Q: What does TASK on r2SCAN geometries give for anatase TiO2 (I41/amd) with W on 3.12% of the Ti sites (9.1×10²⁰ cm⁻³) (periodic array of neutral dopants, at the undoped r2SCAN lattice, no spin-orbit coupling) (remark: not checked against measurements)?
A: The mean energy of the majority-spin W d level in the conduction band (above the valence band edge) is 3.82 eV, the bottom of the majority-spin W d level in the conduction band (above the valence band edge) is 3.78 eV, the top of the majority-spin W d level in the conduction band (above the valence band edge) is 3.86 eV, the filling of the majority-spin W d level in the conduction band is 0.0 % and the share on W of the majority-spin W d level in the conduction band is 30 %.

Task: estimate the optB88-vdW//rev-vdW-DF2 result for Co(CH3N(CH2)CH2CH2N(CH3)CH3) adsorbed on Co/Si-terminated CoSi2(110) (remark: the same calculation in rev-vdW-DF2 missed its lab check).
Answer: formation energy (against Co(s), CH4(g), NH3(g) and H2(g)) 3.91 eV

Task: estimate the rev-vdW-DF2 result for CH3O* → HCHO* + H* on Si/Ti-terminated Ti5Si3(0001) (remark: this method missed its lab check; the program warned about an electronic state).
Answer: activation barrier from the adsorbed reactant 0.90 eV

Q: What does HSE06 hybrid DFT give for a nearest-neighbor Ge_Si–Mg_Si pair in β-Si3N4 (charge -1, spin 1/2, about Cs symmetry, nucleus: Si with 4 N at 1.65 to 1.77 Å, 3.48 Å from the atom with the most spin, mean of 2 alike) (remark: the isotropic part lacks core polarization)?
A: The isotropic ²⁹Si hyperfine coupling a is 3.24 MHz and the axial ²⁹Si hyperfine coupling b (A∥ = a + 2b) is -0.44 MHz.

Task: estimate the r2SCAN+rVV10//rev-vdW-DF2 result for CH2CCH2(ads) on NiAl(100) with Al termination (remark: the same calculation in rev-vdW-DF2 missed its lab check on binding energies).
Answer: harmonic free energy of adsorption at 10 Pa (200 °C) -1.74 eV, harmonic free energy of adsorption at 10 Pa (300 °C) -1.47 eV and harmonic free energy of adsorption at 10 Pa (400 °C) -1.20 eV

Task: estimate the ωB97M-V//ωB97X-D3(BJ) result for the gas-phase protolysis Ni(CH2CHCH2)Cp + (CH3)2NNH2 → Ni(CH3N(CH3)NH)Cp + CH3CHCH2 (remark: this method missed its lab check on activation energies).
Answer: activation enthalpy at 298 K (from separated reactants, singlet path) 74.6 kJ/mol

Task: estimate the PBE0-D3(BJ)//ωB97X-D3(BJ) result for the product complex of the gas-phase reaction Mo((CH3)3CN)2(N(CH3)2)2 + SiH3OH → Mo((CH3)3CN)2(N(CH3)2)(OSiH3) + HN(CH3)2 (singlet; second reactant: a molecular model of a lone silanol, in its smallest model; surface modeled: silica) (remark: not checked against measurements).
Answer: enthalpy at 298 K relative to the separated reactants -79.1 kJ/mol

Q: What does ωB97X-D3(BJ) give for the gas-phase oxidative addition Rh(EtCp) + H2S → RhH(EtCp)(SH)?
A: The transition-state entropy at 298 K and 1 bar (relative to the separated reactants, triplet path, step 2 of 2) is -153.0 J/(mol K) and the zero-point contribution to the transition-state enthalpy (relative to the separated reactants, triplet path, step 2 of 2) is 0.7 kJ/mol.

Q: What does RPBE//rev-vdW-DF2 give for RhCp(CO)2 adsorbed on Rh(211) precovered with 7.9 NH per nm² (simulation cell of 1.78 nm² in the surface plane) (remark: the same calculation in rev-vdW-DF2 missed its lab check on clean surfaces; an adsorbate's ring lies on the surface, and has nearly left its metal; a bond is so stretched that an adsorbate may be little more than its pieces; it may split as it lands)?
A: The change in adsorption energy from the clean surface (positive if weaker) is 2.52 eV.

Q: What does r2SCAN meta-GGA give for Mg diffusing by the vacancy mechanism in MoC (P-6m2) (occupying the Mo lattice site, associated with a missing Mo atom)?
A: The Bader charge of Mg (at the transition state) is 1.64 e, the magnetic moment of Mg (at the transition state) is 0 μB, the relaxation volume (at the transition state) is 0.1 Å³, the shortest Mg-C distance (at the transition state) is 2.14 Å and the shortest Mg-Mo distance (at the transition state) is 2.51 Å.

Q: What does r2SCAN on r2SCAN+rVV10 geometries give for a C atom (in C5HF6O2; bonded to H and 2 C, and to 2 Ta of the surface) of reacted hexafluoroacetylacetone (enol) (split into C5HF6O2 (on Ta) and H (on Ta)) on bare θ-TaN(0001), ending in Ta (coverage 1.12 per nm²) (remark: the surface is metastable, as it has a lower form; other products may be lower)?
A: The Bader charge of C (ground state) is -0.38 e, the Bader charge of C (with the core hole, counting its charge) is -1.18 e and the adsorbate's gain of Bader electrons with the core hole (which overstates the charge transfer) is 0.73.

Q: What does HSE06//r2SCAN+rVV10 give for Ge(111), with one H on each top Ge atom, after replacing 4.8 H per nm² by Cl (1.25 nm² cell) (remark: r2SCAN+rVV10 missed its lab check on level shifts)?
A: The shift of the vacuum level from the unmodified surface (against the potential deep in the slab) is 1.42 eV.

Q: What does BEEF-vdW on rev-vdW-DF2 geometries give for an ordered monolayer of the carboxylic acid C7HF5O2 (R-COOH → RCOO* + ½ H2, R = pentafluorophenyl) on (111) face of bare aluminum (packing density 3.63 molecules/nm², 2 per supercell) (remark: not checked against measurements)?
A: The work function of the uncoated surface is 4.28 eV.

Task: estimate the r2SCAN+rVV10 result for a free-standing (001) slab of polar orthorhombic (Pca21) Hf0.5Zr0.5O2 with 6 cation layers (c is the polar axis, cation planes alternate between Hf and Zr, top and bottom surfaces each gain 1 HCl per cell (26 Å²), face names follow the as-cut polarization) (remark: not checked against measurements; the film left that phase as it relaxed, and what it became depends on the search).
Answer: mean bond length of Cl bound to 2 cations (at the polarization's positive face) 2.63 Å, mean Bader charge of Cl bound to 2 cations (at the polarization's positive face) -0.67 e, mean bond length of O bound to 3 cations (at the polarization's positive face) 2.09 Å and mean Bader charge of O bound to 3 cations (at the polarization's positive face) -1.30 e

Task: estimate the ωB97X-D3(BJ) result for the activated complex of the insertion SiHCl3(g) + SiHCl(g) → SiH2ClSiCl3(g) (singlet-state reaction).
Answer: Si-H distance (breaking bond) 1.64 Å, Si-H Mayer bond order (breaking bond) 0.50, Si-Si distance (forming bond) 2.38 Å, Si-Si Mayer bond order (forming bond) 0.76, Si-H distance (forming bond) 1.78 Å and Si-H Mayer bond order (forming bond) 0.43

Q: What does HSE06 on r2SCAN geometries give for a Ga atom (bonded to 5 O; 2.41 Å from the defect) at an O vacancy with two H 4.0 and 5.8 Å away (charge +2; as one H on metal and a hydroxyl; the missing O was bonded to 3 Ga; the metals nearest to the vacant site are Ga at 2.1 Å, Ga at 2.2 Å, Ga at 2.6 Å, Ga at 2.8 Å and Ga at 3.0 Å) in amorphous In-Ga-O with In:Ga = 1:5 (remark: such values missed their lab check; a learned potential made the glass; includes a lasting rearrangement of the glass)?
A: The quadrupole coupling C_Q of ⁷¹Ga is -16.8 MHz.

Q: What does HSE06 on r2SCAN geometries give for an O atom (bonded to 3 In and 1 Ga; to 2 In and 1 Ga without the defect; 2.85 Å from the defect) at an O vacancy holding two H (charge +2; as one H on metal and a hydroxyl; the missing O was bonded to 3 In and 1 Ga; nearest metals In at 2.0 Å, In at 2.2 Å, Ga at 2.4 Å, In at 2.8 Å and In at 3.8 Å) in amorphous In-Ga oxide (In:Ga = 1:1) (remark: such values missed their lab check; a learned potential made the glass)?
A: The quadrupole coupling C_Q of ¹⁷O is 2.68 MHz.

Q: What does PBEsol on HSE06 geometries give for a nearest-neighbor As_N–Be_Ga pair in wurtzite GaN (P6_3mc) (charge 0, spin 1/2, about Cs symmetry, nucleus: N with 1 Be at 1.73 Å and 3 Ga at 1.94 to 1.98 Å, 3.02 Å from the atom with the most spin) (remark: the sign means little, as η is near 1)?
A: The quadrupole coupling eQVzz/h of ¹⁴N is -0.91 MHz.

Q: What does r2SCAN+rVV10 give for a C atom (in C5H8O2; bonded to H and 2 C) of reacted acetylacetone (enol) (turned into C6H11O2 (with CH3 from the slab, on Si)) on amorphous SiO2 bearing 2.1 trimethylsiloxy (OSiMe3) groups and 2.1 OH per nm² (0.69 nm⁻² coverage) (remark: one small patch, and a learned potential made the glass; the surface is metastable, as it has a lower form; other products may be lower)?
A: The bond length C-H is 1.08 Å, the shortest bond length C-C is 1.34 Å, the longest bond length C-C is 1.51 Å and the height above the adsorbate-free surface's top heavy atom is 1.6 Å.

Q: What does r2SCAN meta-GGA give for Si on La's site next to interstitial H in hexagonal La2O3 (P-3m1) (charge +2, atom: O with 1 H at 0.98 Å and 5 La at 2.61 to 2.82 Å, 1.0 Å from the defect)?
A: The Bader charge of O (ground state) is -1.41 e and the change in the Bader charge of O (from the perfect crystal) is 0.03 e.

Q: What does LC-ωPBE-D3(BJ)/SMD//B3LYP-D4 give for Sc–N bond cleavage in ScF2(H2O)-NHSc(OH)2(H2O) (a cluster model of ScN) by H3PO4 in aqueous solution (3 additional explicit H₂O, etchant at 1 mol L⁻¹, path starting with binding of the new group at the metal center) (remark: this method missed its lab check; the change with temperature is unreliable; the metal has fewer neighbors than in many solids, so may react far more easily than its film; the metal may hold too few waters; ωB97M-V's barriers on metals are below measured ones; forms with a further bridge, which can be much lower, were left out)?
A: The log10 of the Eyring rate per bond in s⁻¹ (80 °C, 1 mol/L of etchant) is 3.9 and the log10 of the Eyring rate per bond in s⁻¹ (160 °C, 1 mol/L of etchant) is 5.6.

Q: What does rev-vdW-DF2 on r2SCAN+rVV10 geometries give for one Xe atom in a-Si:H (10% H, H12Si108 cell) (lowest-energy site in one cell, centered 2.13 Å from the nearest atom of the pristine glass, shortest contact Xe–H 2.62 Å) (remark: not checked against measurements; a learned potential made the glass)?
A: The solution energy (from the free gas, negative if bound) is 0.56 eV.

Task: estimate the r2SCAN meta-GGA result for a Mg_i center in Aurivillius-phase SrBi2Ta2O9 (Cmc2_1).
Answer: distance from the Mg atom to its nearest neighbour, O (charge +2) 1.90 Å and distance from the Mg atom to its nearest neighbour, O (charge 0) 1.90 Å

Task: estimate the PBEsol with a finer k-mesh on r2SCAN+rVV10 geometries result for (0001)-oriented wurtzite Al0.86Sc0.14N between shorted (111)-oriented iridium electrodes (single-domain film of 8 cation layers, minority cations ordered in zigzag chains, sharp interfaces, fcc Ir electrodes strained to the film lattice) (remark: the same calculation in HSE06 missed its lab check).
Answer: electron barrier (interface that the polarization points away from) 1.89 eV, electron barrier (interface that the polarization points toward) 2.18 eV, hole barrier (interface that the polarization points away from) 1.52 eV and hole barrier (interface that the polarization points toward) 1.23 eV